- dehydrated amorphous SiO₂ with strained, exposed Si sites and 1.4 free OH/nm², C atom (in C4H10O3P; bonded to 2 H, C and P) of reacted BuPO3H2 (split into C4H10O3P (on Si) and H (on O)), surface coverage 0.69 nm⁻²: r2SCAN on r2SCAN+rVV10 geometries (remark: one small patch, and a learned potential made the glass; the surface is metastable, as it has a lower form; other products may be lower) Bader charge of C (ground state) -0.66 e, Bader charge of C (with the core hole, counting its charge) -1.41 e, adsorbate's gain of Bader electrons with the core hole (which overstates the charge transfer) 0.07
- gas-phase reaction TaF5 + SiH4 → TaHF4 + SiH3F: r2SCAN-D4//PBE0-D3(BJ) (remark: not checked against measurements) reaction enthalpy at 298 K 58.7 kJ/mol
- free pair of neutral krypton atoms, head-on approach along the lowest potential curve found, at the stated c.m. energy: scalar-relativistic r2SCAN (remark: this method missed its lab check on noble gases' repulsion below 80 eV) distance of closest approach (at 1000 eV) 0.624 Å, distance of closest approach (at 3000 eV) 0.4389 Å
- Sc-substituted wurtzite AlN (27.1% cation-site substitution), (0001) film, +1% biaxial strain, one Al₃₅Sc₁₃N₄₈ SQS: DFT-LDA (remark: not checked against measurements) longitudinal sound speed along c at open circuit 8.78 km/s
- a free-standing (010) film of 2 cation layers cut from polar orthorhombic (Pca21) ZrO2, polar axis c, bare: r2SCAN on r2SCAN+rVV10 geometries (remark: not checked against measurements) energy of the crystal that it was cut from relative to the bulk monoclinic (P21/c) phase 50.0 meV per cation
- elementary step CH₃CH₂OH* + Cl* ⟶ CH₃CH₂O* + HCl* on Cl-precovered Rh(111) at 6.0 Cl per nm², periodic surface cell of 1.01 square nanometres: RPBE//rev-vdW-DF2 activation barrier from the separately adsorbed reactants 1.73 eV, reverse activation barrier from the separately adsorbed products 0.55 eV, energy of the transition state less that on the clean surface, both relative to the gas 0.72 eV
- O adlayer on the Ir(111) surface, periodic surface cell of 1.03 square nanometres: r2SCAN+rVV10//rev-vdW-DF2 mean formation energy per adsorbate (13.6 per nm², against O2(g)) -1.42 eV
- polar orthorhombic (Pca21) ZrO2 with Al on 12.5% of the cation sites and Ta on 12.5% of the cation sites, stress-free, one quasi-random Zr24Al4Ta4O64 cell: DFT (PBEsol) (remark: not checked against measurements; uncertain, as one strain is very soft) Hill bulk modulus 151 GPa, Hill shear modulus 78 GPa
- Al impurity replacing Zr at the 180° DW on (100) in the polar o-phase (Pca2_1) of ZrO₂, with the tetragonal pattern reversed and the polar layers in register, charge -1, defect at (0, 0, 0) of the non-polar parent's cell, one defect per 51 Å² of wall, wall moving with oxygen crossing the cation plane: r2SCAN+rVV10 (remark: not checked against measurements; the wall slides freely from some places; uncorrected for its images' field, which can attract the wall) highest overall climb for the wall to pass the defect (easier direction) 0.328 eV, highest overall climb for the wall to pass the defect (harder direction) 0.478 eV
- cubic Y₂O₃ (Ia-3), v(Y), net charge +2, electron spin 3/2, host Y site with 6 bonds to O averaging 2.28 Å, symmetry close to C2: HSE06 hybrid DFT (remark: the state is in doubt; the ground state is unsure) net spin on all the O atoms 3.03 electrons, net spin on all the Y atoms -0.03 electrons
- amorphous InGaZnO₄ with a low mass density of 5.24 g cm⁻³, Zn atom (bonded to 4 O; 3.63 Å from the defect) at an O vacancy (charge +2; the missing O was bonded to 2 Ga and 1 Zn; nearest metals Zn at 2.8 Å, Ga at 3.0 Å, Ga at 3.1 Å, Ga at 3.1 Å and Zn at 3.1 Å): r2SCAN meta-GGA (remark: not checked against measurements; a learned potential made the glass; includes a lasting rearrangement of the glass; without the cell's charged background, about 0.2 eV higher per unit of positive charge; with the core hole its sign may differ) initial-state Zn 1s binding-energy shift (relative to its element's mean in the defect-free film) 0.37 eV, initial-state Zn 1s binding-energy shift (relative to the same atom without the defect) 0.17 eV
- (0001) face of ruthenium with one platinum atom incorporated substitutionally in its first atomic layer: rev-vdW-DF2 height of Pt above the clean surface's top atoms 0.13 Å, displacement of Pt from the lattice site 0.13 Å, distance from Pt to the nearest Ru 2.70 Å, Bader charge of Pt -0.52 e, largest displacement of a host atom 0.03 Å
- gaseous Nb(NtBu)F, name: (tert-butylimido)fluoroniobium: r2SCAN-D4//ωB97X-D3(BJ) (remark: the singlet is spin-contaminated, so the true gap is probably about twice this) electronic energy of the singlet relative to the triplet 0.18 eV
- unsupported 4-cation-layer (001) slab cleaved from ferroelectric o-Hf₀.₅Zr₀.₅O₂ (Pca21), c as the polar axis, Hf and Zr alternating plane by plane, 1 by 2 supercell of area 53 Å² with 1 O²⁻ shifted to its positive face from its negative face: PBEsol on r2SCAN+rVV10 geometries (remark: not checked against measurements; it may have no barrier to the lower form; only metastable) surface energy (mean of both faces) 1.9 J/m², energy relative to the bulk monoclinic (P21/c) phase 822.7 meV per cation, vacuum level at the polarization's positive face minus that at its negative face 0.66 eV
- amorphous RuO₂ film on Ru(0001) bearing 3.8 OH/nm² (model of the native oxide on Ru), reaction O-H* + Ru(tmm)(CO)3 → O-Ru(CO)3(tmm·H)* (Ru(tmm)(CO)3 = tricarbonyl(trimethylenemethane)ruthenium) at a full inhibitor layer of bis(dimethylamino)dimethylsilane (bound by SiMe2(NMe2)2 + H* → SiC4H12N* + C2H7N; 1.9 per nm²), 1.57 nm² periodic slab model: rev-vdW-DF2//r2SCAN+rVV10 (remark: not checked against measurements; its electronic state is in doubt; one patch of a glass that a learned potential made; other bonds change too) reaction energy (from the separated reactants to the adsorbed products) 0.92 eV
- amorphous Ga2O3, O atom (bonded to 3 Ga; 3.23 Å from the defect) at interstitial H (charge +1; as a hydroxyl; nearest metals Ga at 2.5 Å, Ga at 2.7 Å, Ga at 2.8 Å, Ga at 2.8 Å and Ga at 2.8 Å): HSE06 on r2SCAN geometries (remark: such values missed their lab check; a learned potential made the glass) quadrupole coupling C_Q of ¹⁷O 6.77 MHz
- the gas-phase dissociation ZnMe2(NH3)⁺ → ZnMe2⁺ + NH3: ωB97M-V//ωB97X-D3(BJ) (remark: not checked against measurements) dissociation energy at 0 K 1.55 eV
- one Ir adatom on 6% biaxially tensile-strained free-standing monolayer 1H-MoS₂ with two S vacancies, one on each face, as near as they can be: r2SCAN+rVV10 (remark: not checked against measurements; assumes that the spin changes freely) barrier to pass through the sheet from where it lands 0.35 eV
- reaction Mo(PhEt)2* + O* → Mo(cyclo[C(CHCH3)CHCHCHCHCH])(PhEt)* + OH* on Mo(321), PhEt: ethylbenzene: harmonic transition-state theory on RPBE//rev-vdW-DF2 (remark: close to its periodic image, so may depend on the cell's size; the barrier may be too low, as DFT didn't follow the whole path) log10 of the backward rate constant in s⁻¹ (300 °C, per site at unit coverages) 3.6
- monoclinic HfO2 (P21/c), interstitial Fe, charge -1, spin 1/2, about C1 symmetry, nucleus: Hf with 7 O at 2.10 to 2.26 Å and 1 Fe at 2.70 Å, 2.7 Å from the atom with the most spin: PBEsol on HSE06 geometries net spin on the atom (in its Voronoi cell) -0.037 electrons
- wurtzite GaN with La on 16.7% of the cation sites, (0001) film at +1% biaxial strain, one quasi-random Ga40La8N48 cell, single domain: r2SCAN meta-GGA (remark: not checked against measurements) elastic constant C11 248 GPa, elastic constant C12 112 GPa, elastic constant C13 96 GPa, elastic constant C33 275 GPa, elastic constant C44 69 GPa
- cubic IrAl (Pm-3m), freestanding 0.85 nm thick membrane with (110) surface orientation, made, d = 4 ML, current parallel to [1-10], T = 300 K: PBEsol + non-self-consistent spin-orbit coupling on rescaled r2SCAN geometries (remark: not checked against measurements) ballistic conductance per width (Fermi level shifted by -0.2 eV) 5.67 G₀/nm, ballistic conductance per width (Fermi level shifted by -0.1 eV) 5.16 G₀/nm, ballistic conductance per width (Fermi level shifted by +0.1 eV) 4.46 G₀/nm, ballistic conductance per width (Fermi level shifted by +0.2 eV) 4.23 G₀/nm
- a-Si₃N₄ with 4.3 NH₂/nm² and 4.3 NH/nm², reaction N-H* + Ru(EtCp)2 → N-Ru(EtCp)* + EtCpH (Ru(EtCp)2 = bis(ethylcyclopentadienyl)ruthenium) at a full inhibitor layer of hexafluoroacetylacetone (enol) (bound by Hhfac + NH2* → C5HO2F6* + NH3; 1.7 per nm²), less one molecule per cell,, in-plane cell area 1.16 nm², pressure of the gas 10 Pa: transition-state theory on rev-vdW-DF2//r2SCAN+rVV10 (remark: not checked against measurements; its edge-sharing tetrahedra may be unusually reactive; one patch of a glass that a learned potential made; the slab has a lower form; with estimated vibrations) log10 of the net rate per site in s⁻¹, ignoring competing reactions (150 °C) -18.3, log10 of the net rate per site in s⁻¹, ignoring competing reactions (250 °C) -15.1, log10 of the net rate per site in s⁻¹, ignoring competing reactions (350 °C) -12.9
- gas-phase dissociation SiHMe2 → SiHMe + CH3: B2GP-PLYP-D3(BJ)//ωB97X-D3(BJ) (remark: not checked against measurements) bond dissociation energy at 0 K 2.75 eV